DFT results

Q: What does LAK on r2SCAN geometries give for an O atom (bonded to 4 In and 1 Zn; 3.94 Å from the defect) at interstitial H (charge -1; as a hydroxyl; nearest metals In at 2.4 Å, In at 2.7 Å, In at 2.8 Å, Ga at 2.9 Å and In at 3.4 Å) in amorphous mixed oxide of indium, gallium and zinc in the atomic proportions 10:1:1 (remark: such values missed their lab check; a learned potential made the glass; the structure isn't a minimum in HSE06; it may ionize in a larger cell; metals trap two of the electrons, and in HSE06 such forms are almost never as stable as charge +1; includes a lasting rearrangement of the glass)?
A: The ¹⁷O C_Q is -0.85 MHz.

Q: What does r2SCAN meta-GGA give for an O atom (bonded to 3 In; 1.81 Å from the defect) at interstitial H (charge -1; as a hydroxyl; nearest metals In at 2.6 Å, In at 2.7 Å, In at 2.7 Å, In at 3.0 Å and In at 3.1 Å) in amorphous mixed oxide of indium, gallium and zinc in the atomic proportions 4:1:1 (remark: such values missed their lab check; a learned potential made the glass; it may ionize in a larger cell; metals trap two of the electrons, and in HSE06 such forms are almost never as stable as charge +1)?
A: The ¹⁷O C_Q is 3.71 MHz and the η$_{Q}$ is 0.80.

Q: What does r2SCAN with semicore states give for an O atom (bonded to 2 In and 2 Zn at 1.98 to 2.24 Å) in indium zinc oxide (amorphous, 1 In per 3 Zn) (melt-quench model no. 6, without defects) (remark: such values missed their lab check; a learned potential made the glass)?
A: The ¹⁷O C_Q is 2.85 MHz.

Task: estimate the LAK on r2SCAN geometries result for an O atom (bonded to 4 In; 3.67 Å from the defect) at interstitial H (charge -1; as a hydroxyl; nearest metals In at 2.4 Å, In at 2.7 Å, In at 2.7 Å, In at 3.3 Å and In at 3.4 Å) in indium zinc oxide (amorphous, 2 In per 1 Zn) (remark: such values missed their lab check; a learned potential made the glass; it may ionize in a larger cell; metals trap two of the electrons, and in HSE06 such forms are almost never as stable as charge +1).
Answer: ¹⁷O C_Q -1.80 MHz

Task: estimate the LAK on r2SCAN geometries result for an O atom (neighbours Ga at 1.83 Å (which has 4 O), Ga at 1.90 Å (3 O), In at 2.11 Å (5 O); 2.42 Å from the defect) at an O vacancy holding one H (charge +1; as H on metal; the missing O was bonded to 1 In and 2 Ga; nearest metals Ga at 1.7 Å, In at 2.2 Å, Ga at 2.4 Å, In at 3.2 Å and Ga at 3.6 Å) in indium gallium oxide (amorphous, 1 In per 2 Ga) (remark: such values missed their lab check; a learned potential made the glass).
Answer: ¹⁷O C_Q 4.37 MHz and η$_{Q}$ 0.22

Q: What does LAK on r2SCAN geometries give for an O atom (bonded to 2 Ga and 1 Zn; 2.72 Å from the defect) at interstitial H (charge -1; as H on metal; nearest metals Zn at 1.6 Å, Ga at 1.7 Å, Ga at 3.2 Å, Ga at 3.5 Å and Zn at 3.6 Å) in amorphous mixed oxide of indium, gallium and zinc in the atomic proportions 2:3:1 (remark: such values missed their lab check; a learned potential made the glass; usually not the lowest form at this charge)?
A: The ¹⁷O C_Q is 3.99 MHz.

Q: What does LAK on r2SCAN geometries give for an O atom (bonded to 2 Ga and 1 Zn; to 2 Ga and 2 Zn without the defect; 3.43 Å from the defect) at an O vacancy (charge +2; the missing O was bonded to 2 Ga and 1 Zn; nearest metals Zn at 2.1 Å, Ga at 2.1 Å, Ga at 2.5 Å, Ga at 3.1 Å and Ga at 3.7 Å) in amorphous Ga-Zn oxide (Ga:Zn = 1:1) (remark: such values missed their lab check; a learned potential made the glass; includes a lasting rearrangement of the glass; the sign means little, as η is near 1)?
A: The ¹⁷O C_Q is 3.59 MHz.

Task: estimate the r2SCAN meta-GGA result for an O atom (neighbours Zn at 1.92 Å (which has 3 O), Zn at 1.94 Å (4 O), Zn at 2.00 Å (4 O), In at 2.10 Å (5 O); 3.43 Å from the defect) at interstitial H (charge -1; as H on metal; nearest metals Zn at 1.6 Å, Zn at 1.9 Å, In at 2.0 Å, Zn at 2.2 Å and In at 3.4 Å) in amorphous In-Ga-Zn oxide (In:Ga:Zn = 5:1:6) (remark: such values missed their lab check; a learned potential made the glass; usually not the lowest form at this charge).
Answer: ¹⁷O C_Q -2.45 MHz and η$_{Q}$ 0.73

Q: What does LAK on r2SCAN geometries give for an O atom (bonded to 2 In and 2 Zn; to 2 In and 3 Zn without the defect; 3.54 Å from the defect) at interstitial H (charge +1; as a hydroxyl; nearest metals In at 2.4 Å, Zn at 2.5 Å, Zn at 2.6 Å, In at 2.6 Å and In at 2.6 Å) in amorphous In-Ga-Zn oxide (In:Ga:Zn = 3:1:1) (remark: such values missed their lab check; a learned potential made the glass)?
A: The ¹⁷O C_Q is 1.48 MHz.

Task: estimate the LAK on r2SCAN geometries result for an O atom (bonded to 1 In, 1 Ga and 1 Zn; 3.17 Å from the defect) at an O vacancy (charge +2; the missing O was bonded to 1 In, 2 Ga and 1 Zn; nearest metals In at 2.4 Å, Ga at 2.5 Å, Zn at 2.7 Å, Ga at 2.8 Å and Zn at 3.2 Å) in amorphous In-Ga-Zn oxide (In:Ga:Zn = 1:4:1) (remark: such values missed their lab check; a learned potential made the glass; includes a lasting rearrangement of the glass).
Answer: ¹⁷O C_Q 4.82 MHz

Task: estimate the LAK on r2SCAN geometries result for an O atom (bonded to 2 In and 2 Zn; 3.02 Å from the defect) at an O vacancy (charge 0; the missing O was bonded to 2 In and 2 Zn; nearest metals In at 1.7 Å, Zn at 2.1 Å, Zn at 2.4 Å, In at 2.6 Å and Zn at 3.2 Å) in amorphous In-Zn oxide (In:Zn = 1:2) (remark: such values missed their lab check; a learned potential made the glass; it may ionize in a larger cell; the sign means little, as η is near 1).
Answer: ¹⁷O C_Q -2.24 MHz

Q: What does r2SCAN meta-GGA give for an O atom (bonded to 3 Zn; 3.46 Å from the defect) at an O vacancy (charge +2; the missing O was bonded to 1 Ga and 3 Zn; nearest metals Ga at 2.0 Å, Zn at 2.1 Å, Zn at 2.7 Å, Zn at 2.8 Å and Ga at 3.4 Å) in amorphous mixed oxide of indium, gallium and zinc in the atomic proportions 1:3:6 (remark: such values missed their lab check; a learned potential made the glass)?
A: The ¹⁷O C_Q is 4.29 MHz and the η$_{Q}$ is 0.18.